Calculated properties

HISS predicts that Br on O's site in monoclinic HfO2 in P21/c (on the O site with 3 Hf neighbours at a mean 2.08 Å, net spin 1 μB at charge 0 and 0 μB at charge -1) (remark: such values missed their lab check) has a relaxation energy (charge 0, from the geometry of charge -1) of 0.76 eV, a Huang Rhys factor (charge 0, from the geometry of charge -1) of 19, an effective phonon energy (charge 0, along the 0/-1 configuration coordinate) of 31 meV, a relaxation energy (charge -1, from the geometry of charge 0) of 0.62 eV, a Huang Rhys factor (charge -1, from the geometry of charge 0) of 15 and an effective phonon energy (charge -1, along the 0/-1 configuration coordinate) of 29 meV.

DD-r2SCAN predicts that the S-N pair (S_Si–N_i) in diamond cubic Si (N↑ − N↓ equivalent to 0 μB at q = +1 and 1 μB at q = 0) (remark: depends on the cell's size; such values missed their lab check) has a relaxation energy (charge +1, from the geometry of charge 0) of 0.03 eV, a Huang Rhys factor (charge +1, from the geometry of charge 0) of 1.2, an effective phonon energy (charge +1, along the +1/0 configuration coordinate) of 28 meV, a relaxation energy (charge 0, from the geometry of charge +1) of 0.03 eV, a Huang Rhys factor (charge 0, from the geometry of charge +1) of 1.1 and an effective phonon energy (charge 0, along the +1/0 configuration coordinate) of 26 meV.